crystal, space group, theory, bulk modulus K [GPa]
tetragonal Hf2ZrAg, #123, PET-MAD-S 1.6 (machine-learned potential), 100